Simulation summary

DFT-r2SCAN run on terbium metaborate in No. 15 finished: elastic constant (C46) = 61.4 GPa
r²SCAN+rVV10 run on cesium zinc selenide (Cs2ZnSe2) in No. 72 finished: mean electron effective mass = 0.26 m_e
DFT-r2SCAN run on intermetallic Ca4Mg3In in No. 166 finished: mean Bader basin volume (Ca) = 17.5 Å³, mean Bader basin volume (Mg) = 39.6 Å³, mean Bader basin volume (In) = 53.1 Å³
DFT-r2SCAN run on uranium chromium antimonide (U3CrSb5) in No. 193 finished: nearest neighbours (Cr–Sb) = 2.84 Å, nearest neighbours (Sb–Sb) = 3.10 Å, nearest neighbours (U–Sb) = 3.16 Å
DFT-r2SCAN run on intermetallic CeIn3 in No. 221 finished: mean Bader basin volume (Ce) = 22.7 Å³, mean Bader basin volume (In) = 27.0 Å³
DFT-r2SCAN run on copper indium hafnium selenide (Cu2In2Hf3Se8) in No. 12 finished: formation energy = -1.06 eV/atom
DFT-r2SCAN run on Ca2GeN2 in No. 135 finished: wavelength (dip in reflectance) = 650 nm, reflectance (dip in reflectance) = 19 %
DFT-r2SCAN run on lutetium dodecaboride in No. 225 finished: permittivity at 633 nm (ε1) = 8.3, permittivity at 633 nm (ε2) = 4.6
DFT-r2SCAN run on intermetallic Y2PdPt in No. 11 finished: plasma frequency = 3.79 eV, rms Fermi velocity = 4.50 ×10⁵ m/s, resistivity times mean free path = 16.2 ×10⁻¹⁶ Ω m², lowest plasma frequency = 3.13 eV, highest plasma frequency = 4.27 eV, resistivity times mean free path along best axis = 13.0 ×10⁻¹⁶ Ω m²
DFT-r2SCAN run on scandium hafnium nickel germanide (ScHf2Ni4Ge4) in No. 71 finished: resistivity times mean free path along worst axis = 30.2 ×10⁻¹⁶ Ω m²
DFT-r2SCAN run on magnesium iridium germanide (Mg2IrGe) in No. 194 finished: interband ε2 (3 eV) = 9.0, interband ε2 (5 eV) = 9.5
DFT-r2SCAN run on calcium europium tantalum oxide (Ca2EuTaO6) in No. 7 finished: field gradient Vzz (Ta) = -7.43 ×10²¹ V/m², field gradient's asymmetry (Ta) = 0.95, quadrupole coupling size (Ta) = 569 MHz, highest NQR line (Ta) = 110 MHz